DFT results

1. gas-phase protolysis Ni(CH2CHCH2)Cp + HBr → NiCpBr + CH3CHCH2: ωB97X-D3(BJ) Ni–C bond distance (reacting bond, first reactant) 1.94 Å, MBO(Ni–C) for the reacting bond in the first reactant 1.96, Hirshfeld partial charge on the Ni atom of the first reactant 0.10 e, internuclear distance of the reacting H–Br bond in the second reactant 1.42 Å, Mayer's bond order for the reacting hydrogen-bromine bond in the second-listed reactant 0.99
2. gas-phase protolysis Ni(CH2CHCH2)2 + CH3C(O)OH → Ni(CH2CHCH2)(CH3C(O)O) + CH3CHCH2: ωB97X-D3(BJ) Ni–C bond distance (reacting bond, first reactant) 1.97 Å, MBO(Ni–C) for the reacting bond in the first reactant 1.75, Hirshfeld partial charge on the Ni atom of the first reactant 0.10 e, internuclear distance of the reacting H–O bond in the second reactant 0.97 Å, Mayer's bond order for the reacting hydrogen-oxygen bond in the second-listed reactant 0.95